| crystal | symmetry | case | theory | remark | result |
|---|---|---|---|---|---|
| AlN(0001) with 0.75 ML OH and 0.25 ML H<sub>2</sub>O together capping every top Al atom | - | Cl atom (bonded to Hf; accepting 3 H bonds from O; one of 4 alike) of intact adsorbed HfCl4, coverage 1.00 × 10¹⁴ cm⁻² | r2SCAN on r2SCAN+rVV10 geometries | the slab has an unscreened polarization field; the surface is metastable, as it has a lower form; at best metastable, as a reacted form is lower; a bond of the surface opens | ground-state Bader charge of Cl -0.69 e; Cl Bader charge (core-hole state, incl. hole charge) 0.03 e; Bader electrons gained by the adsorbate upon core-hole creation (overestimates the charge transfer) 0.17; full span of initial-state Cl 2p3/2 XPS shifts within the set of like atoms (highest − lowest) 0.35 eV |
| adsorbate-free Cu (111) facet | - | Cl atom (bonded to 3 Cu of the surface; one of 2 alike) of reacted Cl2 (split into 2 × Cl (on Cu)), coverage 1.14 × 10¹⁴ cm⁻² | r2SCAN on r2SCAN+rVV10 geometries | other products may be lower | ground-state Bader charge of Cl -0.54 e; Cl Bader charge (core-hole state, incl. hole charge) -0.03 e; Bader electrons gained by the adsorbate upon core-hole creation (overestimates the charge transfer) 0.52 |
| dried non-crystalline SiO<sub>2</sub> with strained, surface-exposed Si and free OH at an areal density of 1.4 nm⁻² | - | Cl atom (bonded to Mo; Cl-Mo 2.24 Å) of intact adsorbed MoOCl4, coverage 0.69 × 10¹⁴ cm⁻² | r2SCAN on r2SCAN+rVV10 geometries | one small patch, and a learned potential made the glass; the surface is metastable, as it has a lower form; at best metastable, as a reacted form is lower | ground-state Bader charge of Cl -0.37 e |
| adsorbate-free Ru (0001) facet | - | Cl atom (bonded to 3 Ru of the surface; one of 2 alike) of reacted Cl2 (split into 2 × Cl (on Ru)), coverage 0.99 × 10¹⁴ cm⁻² | r2SCAN on r2SCAN+rVV10 geometries | other products may be lower | ground-state Bader charge of Cl -0.47 e; Cl Bader charge (core-hole state, incl. hole charge) -0.03 e; Bader electrons gained by the adsorbate upon core-hole creation (overestimates the charge transfer) 0.58; full span of initial-state Cl 2p3/2 XPS shifts within the set of like atoms (highest − lowest) 0.05 eV |
| bare (100)-oriented silicon surface with asymmetric dimers in a primitive (2×2) pattern | - | Cl atom (bonded to Si of the surface) of reacted TaCl5 (split into Cl4Ta (on Si) and Cl (on Si)), coverage 0.85 × 10¹⁴ cm⁻² | r2SCAN on r2SCAN+rVV10 geometries | other products may be lower | ground-state Bader charge of Cl -0.75 e; Cl Bader charge (core-hole state, incl. hole charge) -0.04 e; Bader electrons gained by the adsorbate upon core-hole creation (overestimates the charge transfer) 0.18 |
| cubic AlCo | Pm-3m, #221 | Cl interstitial migration, rate-limiting transition state for 3D diffusion, Cl with 2 Co and 3 Al neighbors | r²SCAN | run without spin, though r2SCAN would give the crystal moments | q<sub>Bader</sub>(Cl) -1.29 e; Bader atomic volume of chlorine 14.4 Å3 |
| bare, unpassivated (110) RuAl | - | Cl atom (bonded to Mo, and to 2 Ru of the surface; one of 2 alike) of intact adsorbed MoOCl4, coverage 1.00 × 10¹⁴ cm⁻² | r2SCAN on r2SCAN+rVV10 geometries | at best metastable, as a reacted form is lower | ground-state Bader charge of Cl -0.50 e; Cl Bader charge (core-hole state, incl. hole charge) -0.04 e; Bader electrons gained by the adsorbate upon core-hole creation (overestimates the charge transfer) 0.69; full span of initial-state Cl 2p3/2 XPS shifts within the set of like atoms (highest − lowest) 0.19 eV |
| adsorbate-free W (110) facet | - | Cl atom (bonded to 3 W of the surface; one of 2 alike) of reacted AlCl3 (split into AlCl (on W) and 2 × Cl (on W)), coverage 0.88 × 10¹⁴ cm⁻² | r2SCAN on r2SCAN+rVV10 geometries | other products may be lower | ground-state Bader charge of Cl -0.62 e; Cl Bader charge (core-hole state, incl. hole charge) -0.12 e; Bader electrons gained by the adsorbate upon core-hole creation (overestimates the charge transfer) 0.53; full span of initial-state Cl 2p3/2 XPS shifts within the set of like atoms (highest − lowest) 0.07 eV |
| bare C54-TiSi2(001) | - | Cl atom (bonded to Ta, and to Ti of the surface; one of 4 alike) of intact adsorbed TaCl5, coverage 0.64 per nm² | r2SCAN on r2SCAN+rVV10 geometries | the thin slab distorts; the surface is metastable, as it has a lower form; at best metastable, as a reacted form is lower | ground-state Bader charge of Cl -0.65 e; Cl Bader charge (core-hole state, incl. hole charge) -0.05 e; Bader electrons gained by the adsorbate upon core-hole creation (overestimates the charge transfer) 0.57; full span of initial-state Cl 2p3/2 XPS shifts within the set of like atoms (highest − lowest) 0.34 eV |
| corundum (Al<sub>2</sub>O<sub>3</sub>) | - | Cl atom occupying an O lattice site next to the H interstitial, charge +2, atom: Cl with 3 Al at 2.13 to 2.23 Å and 6 O at 2.64 to 2.71 Å, part of the defect | r²SCAN | - | ground-state Bader charge of Cl -0.86 e |
| bare monoclinic ZrO2(-111) | - | Cl atom (in Cl3Hf; bonded to Hf) of the adsorbed product of the step HfCl4 → HfCl3* + Cl*, coverage 0.75 per nm² | r2SCAN on r2SCAN+rVV10 geometries | the product may have lower forms | ground-state Bader charge of Cl -0.60 e; Cl Bader charge (core-hole state, incl. hole charge) 0.12 e; Bader electrons gained by the adsorbate upon core-hole creation (overestimates the charge transfer) 0.23 |
| adsorbate-free Ir (111) facet | - | Cl atom (in AlCl2; bonded to Al, and to Ir of the surface) of the adsorbed product of the step AlCl3 → AlCl2* + Cl*, coverage 0.98 × 10¹⁴ cm⁻² | r2SCAN on r2SCAN+rVV10 geometries | the product may have lower forms | ground-state Bader charge of Cl -0.64 e; Cl Bader charge (core-hole state, incl. hole charge) -0.07 e; Bader electrons gained by the adsorbate upon core-hole creation (overestimates the charge transfer) 0.56 |